DFT results

crystal & symmetry & case & method & remark & result \\
\hline
Rb2Cd(SeO3)2 & #166 & Cd-on-Rb antisite defect, in the growth that favours it most & r²SCAN with HSE06 band edges & - & formation energy ΔEf with the Fermi level at the center of the bandgap 2.10 eV \\
dibarium silicide & #62 & Ba vacancy, site 4c at 0.02 0.25 0.17 & r²SCAN with HSE06 band edges & further charges may be stable & transition level ε(2+/0) measured from the VBM 0.00 eV; transition level ε(2+/0) measured down from the CBM 0.30 eV; acceptor ionization energy (0/−) 0.01 eV; transition level ε(0/−) measured down from the CBM 0.30 eV; transition level ε(−/2−) measured from the VBM 0.02 eV; transition level ε(−/2−) measured down from the CBM 0.28 eV \\